DFT results

DFT-r2SCAN predicts that tetragonal Ag8Cu8Hg8CrGe7S32 (I-4, #82) (remark: with spin-orbit coupling) has an energy above the lowest-energy combination of other phases of 26 meV/atom.
r²SCAN+rVV10 gives tetragonal Al2BiAs (I-42d, #122) (remark: with spin-orbit coupling) an energy above the lowest-energy combination of other phases of 64 meV/atom.
r²SCAN+rVV10 gives tetragonal Ge5Te4Se (I4/mmm, #139) (remark: with spin-orbit coupling) an energy above the lowest-energy combination of other phases of 72 meV/atom.
DFT-r2SCAN gives Nb4W2Mo3 (P-3m1) an energy above the lowest-energy combination of other phases of -7 meV/atom, a cohesive energy (E_coh) of 6.62 eV/atom and a D(E_F) of 0.49 per eV per atom.